Calculations on rock-salt titanium nitride (space group Fm-3m, no. 225) (-1.5% biaxial strain in the (110) plane) with MACE-MPA-0 (machine-learned potential) yield an energy relative to the unstrained cell of 6.958 meV/atom and a mean in-plane stress, positive in tension of -8.020 GPa.
Calculations on ScNbC2 (space group R-3m, no. 166) (-0.5% biaxial strain in the (0001) plane) with AM05 (remark: doubtful: it includes the strain energy of another functional's geometry) yield an energy relative to the unstrained cell of -1.675 meV/atom.
Calculations on high quartz (silica) (+1.6% biaxial strain in the (0001) plane, other dimensions held) with PET-MAD-S 1.6 (machine-learned potential) yield an energy relative to the unstrained cell of 6.053 meV/atom and a mean in-plane stress, positive in tension of 4.354 GPa.
With DFT-PBE, we obtain for InGaO3 (space group Cm, no. 8) (-1.5% biaxial strain in the (100) plane) an energy relative to the unstrained cell of 3.106 meV/atom and a mean in-plane stress, positive in tension of -2.576 GPa.
With SevenNet-l3i5 (machine-learned potential), we obtain for monoclinic aluminum niobate (space group C2/m, no. 12) (-4.5% biaxial strain in the (001) plane) an energy relative to the unstrained cell of 54.93 meV/atom and a mean in-plane stress, positive in tension of -16.39 GPa.
With DFT-PBEsol, we obtain for α-lithium oxide (+3.6% biaxial strain in the (001) plane) an energy relative to the unstrained cell of 13.71 meV/atom and a mean in-plane stress, positive in tension of 7.184 GPa.
With PBE+D3(BJ), we obtain for ordered Hf0.25Zr0.75Se2 (space group P-3m1, no. 164) (+1.5% biaxial strain in the (0001) plane) an energy relative to the unstrained cell of 4.392 meV/atom and a mean in-plane stress, positive in tension of 1.919 GPa.
Calculations on SiSn (space group P63mc) (+1% uniaxial strain along [1-100]) with GFN1-xTB (tight binding) yield an energy relative to the unstrained cell of 0.487 meV/atom and a uniaxial stress, positive in tension of 0.593 GPa.
Calculations on ordered Mg0.5Zn0.5F2 (space group P-42_1m, no. 113) (+2% biaxial strain in the (001) plane, other dimensions held) with SevenNet-0+D3(BJ) (machine-learned potential) yield an energy relative to the unstrained cell of 5.772 meV/atom and a mean in-plane stress, positive in tension of 3.792 GPa.
With PET-OMat-S (machine-learned potential), we obtain for Ce2SnPbO6 (space group R3) (+3% biaxial strain in the (0001) plane, other dimensions held) (remark: doubtful) an energy relative to the unstrained cell of 19.07 meV/atom and a mean in-plane stress, positive in tension of 5.606 GPa.
With PBE+U, we obtain for cubic perovskite barium titanate (+2.4% biaxial strain in the (111) plane) an energy relative to the unstrained cell of 15.67 meV/atom and a mean in-plane stress, positive in tension of 7.825 GPa.
Calculations on Mg2In2O5 (space group P63/mmc) (+1% biaxial strain in the (11-20) plane) with DFT (r2SCAN) yield an energy relative to the unstrained cell of 1.349 meV/atom and a mean in-plane stress, positive in tension of 1.849 GPa.
Calculations on B1 indium nitride (-1.6% uniaxial strain along [001]) with rSCAN yield an energy relative to the unstrained cell of 2.406 meV/atom and a uniaxial stress, positive in tension of -3.922 GPa.
Calculations on WMoS4 (space group P-6m2) (-1% uniaxial strain along [1-100]) with GFN1-xTB (tight binding) (remark: doubtful: it relaxed to a cell whose proportions differ from the given one's by over 8%) yield an energy relative to the unstrained cell of 0.918 meV/atom and a uniaxial stress, positive in tension of -1.717 GPa.
With PET-OMat-S (machine-learned potential), we obtain for Ti2VMoN2 (space group Imm2) (-1% uniaxial strain along [010]) an energy relative to the unstrained cell of 1.057 meV/atom and a uniaxial stress, positive in tension of -2.898 GPa.
With GFN1-xTB (tight binding), we obtain for ordered WS1.25Se0.75 (space group P3m1, no. 156) (-3% biaxial strain in the (0001) plane) an energy relative to the unstrained cell of 23.85 meV/atom and a mean in-plane stress, positive in tension of -7.606 GPa.
With GFN1-xTB (tight binding), we obtain for Ga2AlPAs2 (space group C2, no. 5) (+2.25% biaxial strain in the (001) plane, other dimensions held) an energy relative to the unstrained cell of 9.093 meV/atom and a mean in-plane stress, positive in tension of 2.745 GPa.
With SevenNet-0 (machine-learned potential), we obtain for Sc2InGaO6 (space group R3, no. 146) (-1% uniaxial strain along [0001]) an energy relative to the unstrained cell of 0.625 meV/atom and a uniaxial stress, positive in tension of -1.694 GPa.
Calculations on Ba2Sb (space group I4/mmm, no. 139) (+5.4% shear strain between [110] and [001]) with PET-MAD-S 1.6 (machine-learned potential) yield an energy relative to the unstrained cell of 5.848 meV/atom and a shear stress of 0.821 GPa.
Calculations on GaB2P3 (space group Cmc2_1, no. 36) (-1.2% biaxial strain in the (100) plane) with DFT-PBE yield an energy relative to the unstrained cell of 4.356 meV/atom and a mean in-plane stress, positive in tension of -4.035 GPa.
Calculations on LaYRu6Si4 (space group Pmmm, no. 47) (-1% biaxial strain in the (010) plane) with PET-OMat-S (machine-learned potential) yield an energy relative to the unstrained cell of 2.698 meV/atom and a mean in-plane stress, positive in tension of -2.794 GPa.
With GFN1-xTB (tight binding), we obtain for SiGe (space group P3m1) (+2% uniaxial strain along [0001]) an energy relative to the unstrained cell of 3.469 meV/atom and a uniaxial stress, positive in tension of 2.400 GPa.
Calculations on ordered In0.5Ga0.5N (space group Pmn2_1, no. 31) (+2% uniaxial strain along [010], other dimensions held) with MACE-MPA-0 (machine-learned potential) yield an energy relative to the unstrained cell of 3.989 meV/atom and a uniaxial stress, positive in tension of 4.639 GPa.
Calculations on Nb3MoSe8 (space group Pmm2, no. 25) (+3% biaxial strain in the (010) plane) with DFT (LDA) (remark: doubtful: it includes the strain energy of another functional's geometry) yield an energy relative to the unstrained cell of 42.87 meV/atom.